First-principles data

Task: estimate the r2SCAN meta-GGA result for PtNiSi2 (Pmn21) (+2.4% uniaxial deformation along [100]).
Answer: electronic DOS in a window of about ±0.2 eV centered on the Fermi energy 0.239 states/eV per atom

Task: estimate the DFT (PBEsol) result for ordered Sn0.5Ge0.25Si0.25 (R3m) (-3% uniaxial deformation along [0001]).
Answer: electronic DOS in a window of about ±0.2 eV centered on the Fermi energy 0.184 states/eV per atom, energy relative to the unstrained structure 6.834 meV per atom and uniaxial stress (tension positive) -2.480 GPa

Task: estimate the MS2 result for NbAg (P4/nmm) (-1% biaxial strain in the (001) plane).
Answer: electronic DOS in a window of about ±0.2 eV centered on the Fermi energy 0.784 states/eV per atom and Fermi velocity averaged over the Fermi surface 4.098 10⁵ m/s

Task: estimate the DFT (PBEsol) result for Pt3Fe2Ni5 (P4/mmm) (at the lattice parameters of Mn3Fe2Ni5).
Answer: electronic DOS in a window of about ±0.2 eV centered on the Fermi energy 1.146 states/eV per atom, spin polarisation of the electronic states near the Fermi level -20.27 % and highest spin moment of any atom 2.770 μB

Task: estimate the DFT (PBEsol) result for AuPO2 (R-3m) (remark: doubtful).
Answer: electronic DOS in a window of about ±0.2 eV centered on the Fermi energy 0.102 states/eV per atom

Q: What does DFT (PBE) give for CoFe (P21/m)?
A: The electronic DOS in a window of about ±0.2 eV centered on the Fermi energy is 0.870 states/eV per atom, the Fermi velocity averaged over the Fermi surface is 3.242 10⁵ m/s, the spin polarisation of the electronic states near the Fermi level is -62.63 % and the highest spin moment of any atom is 2.546 μB.
When CoFe (ordered CsCl type, Pm-3m) is measured, the ordered moment is 3.05 μB (for Fe, approximate).

Task: estimate the PBEsol+D3(BJ)-ATM result for LiZrNbAg (Pmm2).
Answer: electronic DOS in a window of about ±0.2 eV centered on the Fermi energy 0.847 states/eV per atom

Task: estimate the DFT (PBE) result for zirconium monosulfide (P63/mmc) (remark: doubtful).
Answer: electronic DOS in a window of about ±0.2 eV centered on the Fermi energy 0.374 states/eV per atom and Fermi velocity averaged over the Fermi surface 4.312 10⁵ m/s